Computed values

When Mn₂Co₃Sn (space group Cmmm) is calculated with PET-OMat-S (machine-learned potential), the incompressibility is 166 GPa.
We ran SevenNet-0 (machine-learned potential) on In₂Ga₂AsSb₃ (space group R-3m) (cell parameters taken from In₂Ga₂PSb₃) and found that its incompressibility is 54 GPa.
We ran DFT-PBEsol on V₂RuNi₃ (space group P4/mmm) and found that its incompressibility is 246 GPa.
We ran DFT (r2SCAN) on Sc4GaSeS2 (space group P2/m) and found that its incompressibility is 88 GPa.